Simulation summary

formula & symmetry & case & theory & remark & E$_{surf}$ [J m⁻²] \\
\hline
AgAl$_{3}$Co$_{2}$ & P4/mmm & (110) surface, 8.0 Å thin film & LDA & doubtful: it includes the strain energy of another functional's geometry & 1.99 \\